Task: estimate the r2SCAN+rVV10 result for a Ge dangling bond with mixed back-bonding (two Si, one Ge) near SiO2-covered relaxed Si0.75Ge0.25(001) (0.9 Å into the Si0.75Ge0.25 from interface 1, total charge 0, reaction: Ge• + H2 → Ge-H + H) (remark: one path at one site in one model; the released atom ends up bonded, not free; an end point may not be fully relaxed; the same calculation in HSE06 missed its lab check).
Answer: forward barrier 1.26 eV, reverse barrier 0.51 eV and reaction energy (final less initial state) 0.76 eV

Task: estimate the r2SCAN+rVV10 result for a Si dangling bond (backed by two Si and one O) near the interface of SiO2 on Si(001) (1.2 Å into the Si from interface 1, total charge 0, reaction: Si• + H2 → Si-H + H) (remark: one path at one site in one model; the released atom ends up bonded, not free; the same calculation in HSE06 missed its lab check).
Answer: forward barrier 0.85 eV, reverse barrier 1.24 eV and reaction energy (final less initial state) -0.39 eV

Task: estimate the r2SCAN+rVV10 result for regular Si-O bond near the a-SiO2/a-InGaZnO4 interface (0.4 Å into the amorphous InGaZnO4 from interface 1, total charge 0, reaction: among the atoms of Si-O + a free H atom, a step that breaks In-O, In-O and Zn-O and forms In-O, Zn-O, Zn-O and O-H) (remark: one path at one site in one model; a more direct path may be much lower; not checked against measurements).
Answer: forward barrier 0.24 eV

Task: estimate the HISS result for a Si-centred dangling bond with C₃ back-bonds near the nitrogen-incorporated SiO2/4H-SiC polar-face interfaces (0.7 Å into the 4H-SiC from interface 1, the Si face, (0001), of 4H-SiC against nitrided SiO2, total charge 0, reaction: Si• + H2O → Si-OH + H) (remark: one path at one site in one model; the bonds that change differ from those named; not checked against measurements).
Answer: forward barrier 1.08 eV, reverse barrier 1.11 eV and reaction energy (final less initial state) -0.03 eV

Task: estimate the HSE06 hybrid DFT result for a regular Si-O bond near the interface of SiO2 on the polar faces of GaN (1.3 Å into the amorphous SiO2 from interface 1, the Ga face, (0001), of GaN against SiO2, total charge 0, reaction: Si-O + HF → Si-F + H-O) (remark: one path at one site in one model; not checked against measurements).
Answer: forward barrier 1.93 eV, reverse barrier 2.22 eV and reaction energy (final less initial state) -0.29 eV

Task: estimate the RPBE result for dangling bond on a silicon atom with two Si and one O nearest neighbors, in the vicinity of the interface of the Si(001)/SiO2/HfO2 stack (0.5 Å into the Si from interface 4, the lower (001) face of Si against SiO2, total charge 0, reaction: Si• + H2 → Si-H + H) (remark: one path at one site in one model; the released atom ends up bonded, not free; the same calculation in HSE06 missed its lab check).
Answer: forward barrier 1.07 eV

Task: estimate the HSE06+D3(BJ) result for an O vacancy near the interface of an amorphous Al2O3 layer on a MoS2 monolayer (1.5 Å into the amorphous Al2O3 from interface 1, total charge +1, reaction: H in the O vacancy → the vacancy + H on a nearby anion) (remark: one path at one site in one model; may include a change elsewhere in the stack; not checked against measurements).
Answer: forward barrier 2.71 eV, reverse barrier 1.43 eV and reaction energy (final less initial state) 1.27 eV

Q: What does HISS give for defect-free O site near the all-amorphous interface of HfO2 on InGaZn4O7 (6.7 Å into the amorphous InGaZn4O7 from interface 1, total charge +1, reaction: O-H → H on another O, sought towards the channel's middle) (remark: one path at one site in one model; the start is hardly a minimum; not checked against measurements)?
A: The forward barrier is 0.05 eV and the reaction energy (final less initial state) is -0.21 eV.

Task: estimate the r2SCAN+rVV10 result for regular In-O bond near the a-Al2O3/a-In3GaZn2O8 interface (1.7 Å into the amorphous In3GaZn2O8 from interface 1, total charge 0, reaction: In-O + H2 → In-H + H-O) (remark: one path at one site in one model; may include a change elsewhere in the stack; not checked against measurements).
Answer: forward barrier 0.52 eV

Task: estimate the HISS result for regular Al-O bond near the a-Al2O3/a-InGaZnO4 interface (0.3 Å into the amorphous InGaZnO4 from interface 1, total charge 0, reaction: among the atoms of Al-O + H2, a step that breaks In-O, Zn-O, Zn-O and H-H and forms Zn-O, Zn-H, Zn-O and O-H) (remark: one path at one site in one model; a more direct path may be much lower; not checked against measurements).
Answer: forward barrier 2.01 eV and reverse barrier 1.11 eV

Q: What does HSE06 hybrid DFT give for a near-interface N dangling bond with two Si back bonds for Si3N4 on polar-oriented GaN (1.8 Å into the amorphous Si3N4 from interface 2, the N face, (000-1), of GaN against Si3N4, total charge 0, reaction: N-H → bare N + H on a nearby anion) (remark: one path at one site in one model; not checked against measurements)?
A: The forward barrier is 1.26 eV, the reverse barrier is 1.17 eV and the reaction energy (final less initial state) is 0.09 eV.

Q: What does r2SCAN+rVV10 give for an Al dangling bond (backed by three N) near the interface of Si3N4 on the polar faces of Al0.25Ga0.75N (0.7 Å into the Al0.25Ga0.75N from interface 1, the metal face, (0001), of Al0.25Ga0.75N against Si3N4, total charge 0, reaction: Al• + H2 → Al-H + H) (remark: one path at one site in one model; the H2 is bound to the site; the released atom ends up bonded, not free; not checked against measurements)?
A: The forward barrier is 0.51 eV, the reverse barrier is 1.22 eV and the reaction energy (final less initial state) is -0.71 eV.

Task: estimate the r2SCAN meta-GGA result for regular Ge-Ge bonding site near the interface of Ge(001) with GeO2 (1.1 Å into the Ge from interface 1, total charge 0, reaction: Ge-Ge + H2 → Ge-H + H-Ge) (remark: one path at one site in one model; the reactants have a lower arrangement; not checked against measurements).
Answer: forward barrier 2.12 eV and reaction energy (final less initial state) 0.62 eV

Task: estimate the RPBE result for a regular In–O bond near the amorphous Al2O3/bixbyite In2O3(001) heterojunction (0.6 Å into the bixbyite In2O3 from interface 2, total charge 0, reaction: In-O + H2 → In-H + H-O) (remark: one path at one site in one model; not checked against measurements).
Answer: forward barrier 1.42 eV

Q: What does HISS give for regular Hf-O bond near the a-HfO2/a-In2O3 interface (2.0 Å into the amorphous HfO2 from interface 1, total charge 0, reaction: Hf-O + H2O → Hf-OH + H-O) (remark: one path at one site in one model; the bonds that change differ from those named; may include a change elsewhere in the stack; not checked against measurements)?
A: The forward barrier is 1.53 eV, the reverse barrier is 1.48 eV and the reaction energy (final less initial state) is 0.05 eV.

Q: What does HSE06 hybrid DFT give for near-interface Ge dangling bond (back bonds: 2 Ge, 1 O) in Al2O3 on Ge(001) (0.9 Å into the Ge from interface 1, the upper (001) face of Ge against Al2O3, total charge +1, reaction: Ge-H + H on an anion → bare Ge + H2) (remark: one path at one site in one model; the bonds that change differ from those named; not checked against measurements)?
A: The forward barrier is 1.80 eV.